{"formula": "Al(Me-amd)(C2H5)2* → Al(Me-amd)(C2H5)* + C2H5* on the Al/Rh-terminated RhAl(110) surface", "case": "Me-amd: N,N'-dimethylacetamidinate", "xc": "harmonic transition-state theory on RPBE//rev-vdW-DF2", "remark": "the reactant is unbound in this method, so this means little", "log10 of the forward rate constant in s⁻¹ (200 °C)": 13.0, "log10 of the forward rate constant in s⁻¹ (300 °C)": 13.0, "log10 of the forward rate constant in s⁻¹ (400 °C)": 13.0}
{"formula": "reaction HCl* → Cl* + H* on Si-terminated CoSi2(111) precovered with 5.4 SiCl per nm²", "case": "lateral cell area: 1.12 nm²", "xc": "harmonic transition-state theory on r2SCAN+rVV10//rev-vdW-DF2", "remark": "the same calculation in rev-vdW-DF2 missed its lab check on clean surfaces' barriers", "log10 of the forward rate constant in s⁻¹ (200 °C)": 10.2, "log10 of the forward rate constant in s⁻¹ (300 °C)": 10.5, "log10 of the forward rate constant in s⁻¹ (400 °C)": 10.8, "log10 of the backward rate constant in s⁻¹ (300 °C, per site at unit coverages)": 3.7, "log10 of the reaction probability per collision from the gas (300 °C, if the layer doesn't block it)": -1.0}
{"formula": "the reaction acac* + HCOOH* → Hacac* + HCOO* on Ni(111)", "case": "Hacac: acetylacetone (enol), acac: acetylacetonate", "xc": "harmonic transition-state theory on RPBE//rev-vdW-DF2", "log10 of the forward rate constant in s⁻¹ (200 °C, per site at unit coverages)": 9.8, "log10 of the forward rate constant in s⁻¹ (300 °C, per site at unit coverages)": 10.2, "log10 of the forward rate constant in s⁻¹ (400 °C, per site at unit coverages)": 10.5, "log10 of the backward rate constant in s⁻¹ (300 °C, per site at unit coverages)": 8.7}
{"formula": "the reaction RuO(CH3)F3* → RuOF3* + CH3* on Ru(0001)", "xc": "harmonic transition-state theory on r2SCAN+rVV10//rev-vdW-DF2", "remark": "the same calculation in rev-vdW-DF2 missed its lab check on barriers; further bonds break past the saddle", "log10 of the forward rate constant in s⁻¹ (200 °C)": 7.6, "log10 of the forward rate constant in s⁻¹ (300 °C)": 8.7, "log10 of the forward rate constant in s⁻¹ (400 °C)": 9.5, "log10 of the backward rate constant in s⁻¹ (300 °C, per site at unit coverages)": 3.4}
{"formula": "CNH* → NH* + C* on Hf/N-terminated HfN(100)", "xc": "harmonic transition-state theory on optB88-vdW//rev-vdW-DF2", "remark": "the same calculation in rev-vdW-DF2 missed its lab check on barriers; the program warned about an electronic state; the barrier may be too low, as DFT didn't follow the whole path", "log10 of the forward rate constant in s⁻¹ (200 °C)": -1.1, "log10 of the forward rate constant in s⁻¹ (300 °C)": 1.3, "log10 of the forward rate constant in s⁻¹ (400 °C)": 3.0, "log10 of the backward rate constant in s⁻¹ (300 °C, per site at unit coverages)": 5.5}
{"formula": "surface reaction cyclo[CH2CH2CH2CH2CH](ads) → cyclo[CH2CH2CH2CHCH](ads) + H(ads) on Al3Sc(111) with mixed Al/Sc termination", "xc": "harmonic transition-state theory on RPBE//rev-vdW-DF2", "log10 of the forward rate constant in s⁻¹ (200 °C)": 7.3, "log10 of the forward rate constant in s⁻¹ (300 °C)": 8.4, "log10 of the forward rate constant in s⁻¹ (400 °C)": 9.1, "log10 of the backward rate constant in s⁻¹ (300 °C, per site at unit coverages)": 9.7}
{"formula": "reaction Co(Cp)* + H* → Co* + CpH* on Co(0001)", "xc": "harmonic transition-state theory on rev-vdW-DF2", "remark": "this method missed its lab check on barriers; only an estimate, as no saddle converged", "log10 of the forward rate constant in s⁻¹ (200 °C, per site at unit coverages)": -0.3, "log10 of the forward rate constant in s⁻¹ (300 °C, per site at unit coverages)": 1.8, "log10 of the forward rate constant in s⁻¹ (400 °C, per site at unit coverages)": 3.4, "log10 of the backward rate constant in s⁻¹ (300 °C, per site at unit coverages)": 9.1}
{"formula": "reaction Rh(acac)(cod)* → Rh(cyclo[CH2CH2CHCHCH2CHCHCH])(acac)* + H* on Rh(111) precovered with 1.3 acac per nm²", "case": "1.57 nm² cell, acac: acetylacetonate, cod: 1,5-cyclooctadiene", "xc": "harmonic transition-state theory on rev-vdW-DF2", "remark": "this method missed its lab check on clean surfaces' barriers; may be too fast, as any rise to the separated fragments isn't counted", "log10 of the forward rate constant in s⁻¹ (200 °C)": 6.0, "log10 of the forward rate constant in s⁻¹ (300 °C)": 7.2, "log10 of the forward rate constant in s⁻¹ (400 °C)": 8.0}
{"formula": "the reaction N2* → 2 N* on Al-terminated θ-CuAl2(001)", "xc": "harmonic transition-state theory on rev-vdW-DF2", "remark": "this method missed its lab check on barriers; the surface itself rearranges", "log10 of the forward rate constant in s⁻¹ (200 °C)": 6.0, "log10 of the forward rate constant in s⁻¹ (300 °C)": 7.2, "log10 of the forward rate constant in s⁻¹ (400 °C)": 8.1}
{"formula": "bimolecular surface reaction of Al(CH3)2 and WOCl4 adsorbates to Al(CH3)2Cl and WOCl3 adsorbates on the (110) face of tungsten", "xc": "harmonic transition-state theory on optB88-vdW//rev-vdW-DF2", "remark": "the same calculation in rev-vdW-DF2 missed its lab check on barriers; the saddle is only one stage's, and another may be higher; the barrier may be too low, as DFT didn't follow the whole path; DFT didn't follow the whole path", "log10 of the forward rate constant in s⁻¹ (200 °C, per site at unit coverages)": 13.0, "log10 of the forward rate constant in s⁻¹ (300 °C, per site at unit coverages)": 12.7, "log10 of the forward rate constant in s⁻¹ (400 °C, per site at unit coverages)": 12.4, "log10 of the backward rate constant in s⁻¹ (300 °C, per site at unit coverages)": 4.5}
{"formula": "surface reaction SiCl2N(C(CH3)(NCH3))(CH3)(ads) → Me-amd(ads) + SiCl2(ads) on CoSi(100) (Co/Si termination)", "case": "Me-amd: N,N'-dimethylacetamidinate", "xc": "harmonic transition-state theory on rev-vdW-DF2", "remark": "this method missed its lab check on barriers", "log10 of the forward rate constant in s⁻¹ (200 °C)": 7.3, "log10 of the forward rate constant in s⁻¹ (300 °C)": 8.3, "log10 of the forward rate constant in s⁻¹ (400 °C)": 9.0, "log10 of the backward rate constant in s⁻¹ (300 °C, per site at unit coverages)": 8.5}
{"formula": "reaction Ta(CH3)* + H* → Ta* + CH4* on N-terminated ε-TaN(10-11)", "xc": "harmonic transition-state theory on r2SCAN+rVV10//rev-vdW-DF2", "remark": "the same calculation in rev-vdW-DF2 missed its lab check on barriers; the saddle is only one stage's, and another may be higher; DFT didn't follow the whole path", "log10 of the forward rate constant in s⁻¹ (200 °C, per site at unit coverages)": -6.8, "log10 of the forward rate constant in s⁻¹ (300 °C, per site at unit coverages)": -3.2, "log10 of the forward rate constant in s⁻¹ (400 °C, per site at unit coverages)": -0.7, "log10 of the backward rate constant in s⁻¹ (300 °C, per site at unit coverages)": 10.6}
{"formula": "reaction NiCp2* → Ni(cyclo[CCHCHCHCH])(Cp)* + H* on Ni/Si-terminated NiSi(111) precovered with 2.6 H per nm²", "case": "lateral cell area: 1.54 nm²", "xc": "harmonic transition-state theory on r2SCAN+rVV10//rev-vdW-DF2", "remark": "the same calculation in rev-vdW-DF2 missed its lab check on clean surfaces' barriers; may be too fast, as any rise to the separated fragments isn't counted", "log10 of the forward rate constant in s⁻¹ (200 °C)": 6.0, "log10 of the forward rate constant in s⁻¹ (300 °C)": 7.4, "log10 of the forward rate constant in s⁻¹ (400 °C)": 8.4}
{"formula": "SiHI(ads) → SiI(ads) + H(ads) on Si-terminated IrSi(011) (axes b < a < c)", "xc": "harmonic transition-state theory on r2SCAN+rVV10//rev-vdW-DF2", "remark": "the same calculation in rev-vdW-DF2 missed its lab check on barriers; the saddle has no imaginary mode on a rigid slab", "log10 of the forward rate constant in s⁻¹ (200 °C)": 7.6, "log10 of the forward rate constant in s⁻¹ (300 °C)": 8.5, "log10 of the forward rate constant in s⁻¹ (400 °C)": 9.1}
{"formula": "loss of one H atom from adsorbed CNC(CH3)NCHO to the Ir(111) surface, leaving CNC(CH3)NCO* and H*", "xc": "harmonic transition-state theory on rev-vdW-DF2", "remark": "this method missed its lab check on barriers", "log10 of the forward rate constant in s⁻¹ (200 °C)": 6.4, "log10 of the forward rate constant in s⁻¹ (300 °C)": 7.5, "log10 of the forward rate constant in s⁻¹ (400 °C)": 8.4, "log10 of the backward rate constant in s⁻¹ (300 °C, per site at unit coverages)": 3.5}
{"formula": "Co(CH2CHCH2)(CO)2(ads) → Co(CO)2(ads) + CH2CHCH2(ads) on mixed-terminated (Al/Co) CoAl(110)", "xc": "harmonic transition-state theory on RPBE//rev-vdW-DF2", "remark": "no saddle was found on the path", "log10 of the forward rate constant in s⁻¹ (200 °C)": 3.4, "log10 of the forward rate constant in s⁻¹ (300 °C)": 5.3, "log10 of the forward rate constant in s⁻¹ (400 °C)": 6.6, "log10 of the backward rate constant in s⁻¹ (300 °C, per site at unit coverages)": 3.8}
{"formula": "elementary step CH2C* + * → CH2* + C* on Mo(321)", "xc": "harmonic transition-state theory on rev-vdW-DF2", "remark": "this method missed its lab check on barriers", "log10 of the forward rate constant in s⁻¹ (200 °C)": 2.0, "log10 of the forward rate constant in s⁻¹ (300 °C)": 4.0, "log10 of the forward rate constant in s⁻¹ (400 °C)": 5.5, "log10 of the backward rate constant in s⁻¹ (300 °C, per site at unit coverages)": 4.9}
{"formula": "reaction Al(C2H5)(Cp)* → Al(C2H5)* + (Cp)* on Al-terminated Al3Ta(110)", "xc": "harmonic transition-state theory on optB88-vdW//rev-vdW-DF2", "remark": "the same calculation in rev-vdW-DF2 missed its lab check on barriers; the saddle has no imaginary mode on a rigid slab", "log10 of the forward rate constant in s⁻¹ (200 °C)": 9.8, "log10 of the forward rate constant in s⁻¹ (300 °C)": 10.3, "log10 of the forward rate constant in s⁻¹ (400 °C)": 10.6, "log10 of the backward rate constant in s⁻¹ (300 °C, per site at unit coverages)": 10.2}
{"formula": "elementary step CH2OH* → CHOH* + H* at the Si/Ti-terminated (0001) surface of Ti5Si3", "xc": "harmonic transition-state theory on optB88-vdW//rev-vdW-DF2", "remark": "the same calculation in rev-vdW-DF2 missed its lab check on barriers; the program warned about an electronic state; the barrier may be too low, as DFT didn't follow the whole path", "log10 of the forward rate constant in s⁻¹ (200 °C)": 3.8, "log10 of the forward rate constant in s⁻¹ (300 °C)": 5.5, "log10 of the forward rate constant in s⁻¹ (400 °C)": 6.7, "log10 of the backward rate constant in s⁻¹ (300 °C, per site at unit coverages)": -1.4}
{"formula": "elementary step SiCl4* → SiCl3* + Cl* on Si-terminated MoSi2(10-11) (hexagonal phase)", "xc": "harmonic transition-state theory on RPBE//rev-vdW-DF2", "remark": "the reactant is unbound in this method, so this means little", "log10 of the forward rate constant in s⁻¹ (200 °C)": 0.7, "log10 of the forward rate constant in s⁻¹ (300 °C)": 2.7, "log10 of the forward rate constant in s⁻¹ (400 °C)": 4.1}
{"formula": "elementary step CH3CH(CH3)NH* → CH3CH(CH3)N* + H* at the Al/Ni-terminated (110) surface of NiAl", "xc": "harmonic transition-state theory on RPBE//rev-vdW-DF2", "log10 of the forward rate constant in s⁻¹ (200 °C)": 4.3, "log10 of the forward rate constant in s⁻¹ (300 °C)": 5.8, "log10 of the forward rate constant in s⁻¹ (400 °C)": 6.9, "log10 of the backward rate constant in s⁻¹ (300 °C, per site at unit coverages)": 4.3}
{"formula": "Cl loss from adsorbed MoO(NH)(OH)Cl2 to give MoO(NH)(OH)Cl* and Cl* on β-Mo2N(001) with Mo/N termination", "xc": "harmonic transition-state theory on r2SCAN+rVV10//rev-vdW-DF2", "remark": "the same calculation in rev-vdW-DF2 missed its lab check on barriers", "log10 of the forward rate constant in s⁻¹ (200 °C)": 12.2, "log10 of the forward rate constant in s⁻¹ (300 °C)": 12.3, "log10 of the forward rate constant in s⁻¹ (400 °C)": 12.4, "log10 of the backward rate constant in s⁻¹ (300 °C, per site at unit coverages)": 4.4}
{"formula": "the reaction Mo(OH)* + H* → Mo* + H2O* on Si-terminated Mo5Si3(110)", "xc": "harmonic transition-state theory on optB88-vdW//rev-vdW-DF2", "remark": "the same calculation in rev-vdW-DF2 missed its lab check on barriers; probably too high; only an estimate, as no saddle converged", "log10 of the forward rate constant in s⁻¹ (200 °C, per site at unit coverages)": -7.2, "log10 of the forward rate constant in s⁻¹ (300 °C, per site at unit coverages)": -3.6, "log10 of the forward rate constant in s⁻¹ (400 °C, per site at unit coverages)": -1.0, "log10 of the backward rate constant in s⁻¹ (300 °C, per site at unit coverages)": 13.1}
{"formula": "reaction TiHCpCl2* + H* → TiCpCl2* + H2* on Al-terminated Al3Ti(110)", "xc": "harmonic transition-state theory on r2SCAN+rVV10//rev-vdW-DF2", "remark": "the same calculation in rev-vdW-DF2 missed its lab check on barriers; may include the slab's own magnetism; no saddle, and the path may rise further", "log10 of the forward rate constant in s⁻¹ (200 °C, per site at unit coverages)": 4.6, "log10 of the forward rate constant in s⁻¹ (300 °C, per site at unit coverages)": 6.0, "log10 of the forward rate constant in s⁻¹ (400 °C, per site at unit coverages)": 7.0, "log10 of the backward rate constant in s⁻¹ (300 °C, per site at unit coverages)": 6.0}
{"formula": "reaction TiCl4* + SiH3* → TiCl3* + SiH3Cl* on Si-terminated C49-TiSi2(021) (axes a < c < b)", "xc": "harmonic transition-state theory on r2SCAN+rVV10//rev-vdW-DF2", "remark": "the same calculation in rev-vdW-DF2 missed its lab check on barriers; a lower minimum lies just before the saddle; DFT didn't follow the whole path", "log10 of the forward rate constant in s⁻¹ (200 °C, per site at unit coverages)": 3.2, "log10 of the forward rate constant in s⁻¹ (300 °C, per site at unit coverages)": 4.7, "log10 of the forward rate constant in s⁻¹ (400 °C, per site at unit coverages)": 5.8}
{"formula": "splitting of chemisorbed COH into adsorbed CO and a hydrogen adatom on Si-terminated TaSi2(10-12)", "xc": "harmonic transition-state theory on optB88-vdW//rev-vdW-DF2", "remark": "the same calculation in rev-vdW-DF2 missed its lab check on barriers", "log10 of the forward rate constant in s⁻¹ (200 °C)": 9.2, "log10 of the forward rate constant in s⁻¹ (300 °C)": 9.8, "log10 of the forward rate constant in s⁻¹ (400 °C)": 10.2, "log10 of the backward rate constant in s⁻¹ (300 °C, per site at unit coverages)": 1.3}
{"formula": "the reaction C2* → 2 C* on Cu(111)", "xc": "harmonic transition-state theory on rev-vdW-DF2", "remark": "this method missed its lab check on barriers; only an estimate, as no saddle converged", "log10 of the forward rate constant in s⁻¹ (200 °C)": -20.3, "log10 of the forward rate constant in s⁻¹ (300 °C)": -14.5, "log10 of the forward rate constant in s⁻¹ (400 °C)": -10.4}
{"formula": "elementary step Ni(CH2CHCH2)* → Ni(CH2CHCH)* + H* on the Ni-terminated (100) surface of δ-Ni2Si (axes b < a < c)", "xc": "harmonic transition-state theory on optB88-vdW//rev-vdW-DF2", "remark": "the same calculation in rev-vdW-DF2 missed its lab check on barriers", "log10 of the forward rate constant in s⁻¹ (200 °C)": 4.9, "log10 of the forward rate constant in s⁻¹ (300 °C)": 6.3, "log10 of the forward rate constant in s⁻¹ (400 °C)": 7.3, "log10 of the backward rate constant in s⁻¹ (300 °C, per site at unit coverages)": 10.6}
{"formula": "CH3* → CH2* + H* on Si-terminated TiSi(210) (b < c < a)", "xc": "harmonic transition-state theory on optB88-vdW//rev-vdW-DF2", "remark": "the same calculation in rev-vdW-DF2 missed its lab check on barriers", "log10 of the forward rate constant in s⁻¹ (200 °C)": 4.9, "log10 of the forward rate constant in s⁻¹ (300 °C)": 6.4, "log10 of the forward rate constant in s⁻¹ (400 °C)": 7.4, "log10 of the backward rate constant in s⁻¹ (300 °C, per site at unit coverages)": 5.4}
{"formula": "the reaction SiCl3N(C(CH3)(NCH(CH3)2))(CH(CH3)2)* → SiCl2N(C(CH3)(NCH(CH3)2))(CH(CH3)2)* + Cl* on Si-terminated NiSi2(111)", "xc": "harmonic transition-state theory on RPBE//rev-vdW-DF2", "remark": "a lower, chelated state may have been missed; the saddle is mainly another motion than the bond's breaking; the reactant is unbound in this method, so this means little", "log10 of the forward rate constant in s⁻¹ (200 °C)": -4.9, "log10 of the forward rate constant in s⁻¹ (300 °C)": -2.1, "log10 of the forward rate constant in s⁻¹ (400 °C)": -0.1}
{"formula": "reaction IrCp(CO)2* → Ir(CO)2* + (Cp)* on Al/Ir-terminated IrAl(110)", "xc": "harmonic transition-state theory on optB88-vdW//rev-vdW-DF2", "remark": "the same calculation in rev-vdW-DF2 missed its lab check on barriers; DFT didn't follow the whole path", "log10 of the forward rate constant in s⁻¹ (200 °C)": 9.1, "log10 of the forward rate constant in s⁻¹ (300 °C)": 9.8, "log10 of the forward rate constant in s⁻¹ (400 °C)": 10.4, "log10 of the backward rate constant in s⁻¹ (300 °C, per site at unit coverages)": 7.1, "log10 of the reaction probability per collision from the gas (300 °C)": 0.0}